{"compound": "trigonal Ag2CuAl3", "space_group": "P3m1", "method": "PET-MAD-S 1.6 (machine-learned potential)", "minimum optical phonon frequency ω_min at the Γ point (imaginary modes negative) [1/cm]": 42.25}
{"compound": "In7NP6", "space_group": "I-4m2", "method": "PET-MAD-S 1.6+D3(BJ) (machine-learned potential)", "minimum optical phonon frequency ω_min at the Γ point (imaginary modes negative) [1/cm]": 42.90}
{"compound": "cubic CdHfPd2", "space_group": "Fm-3m", "method": "SevenNet-0 (machine-learned potential)", "minimum optical phonon frequency ω_min at the Γ point (imaginary modes negative) [1/cm]": 47.28}
{"compound": "tetragonal Ti4Mg3", "space_group": "I4/mmm", "method": "MACE-MPA-0 (machine-learned potential)", "minimum optical phonon frequency ω_min at the Γ point (imaginary modes negative) [1/cm]": 64.71}
{"compound": "orthorhombic NiAg4", "space_group": "Immm", "method": "SevenNet-l3i5 (machine-learned potential)", "minimum optical phonon frequency ω_min at the Γ point (imaginary modes negative) [1/cm]": 62.15}
{"compound": "cubic BeTiIrAl", "space_group": "F-43m", "method": "DFT-PBEsol", "minimum optical phonon frequency ω_min at the Γ point (imaginary modes negative) [1/cm]": 198.6, "optical birefringence (extraordinary minus ordinary)": 0.000}
{"compound": "tetragonal NbV3", "space_group": "P4/nmm", "method": "DFT-HSE06", "minimum optical phonon frequency ω_min at the Γ point (imaginary modes negative) [1/cm]": -57.51}
{"compound": "cubic SrMoS3", "space_group": "Pm-3m", "method": "PET-MAD-S 1.6 (machine-learned potential)", "minimum optical phonon frequency ω_min at the Γ point (imaginary modes negative) [1/cm]": -27.95}
{"compound": "orthorhombic carbon disulphide (CS2)", "space_group": "Pnma", "system": "at 2 GPa", "method": "MACE-MPA-0+D3(BJ) (machine-learned potential)", "remark": "doubtful: it relaxed to a cell whose proportions differ from the given one's by over 8%", "minimum optical phonon frequency ω_min at the Γ point (imaginary modes negative) [1/cm]": 45.12}
{"compound": "rhombohedral Sr2TeI2", "space_group": "R-3m", "method": "DFT (LDA)", "minimum optical phonon frequency ω_min at the Γ point (imaginary modes negative) [1/cm]": 49.81}
{"compound": "orthorhombic silver tetraiodozincate (Ag2ZnI4)", "space_group": "Aem2", "method": "PET-MAD-S 1.6 (machine-learned potential)", "minimum optical phonon frequency ω_min at the Γ point (imaginary modes negative) [1/cm]": 17.33}
{"compound": "Pb3Cd3S2Se4", "space_group": "P-3m1", "method": "DFT-r2SCAN", "minimum optical phonon frequency ω_min at the Γ point (imaginary modes negative) [1/cm]": 31.05}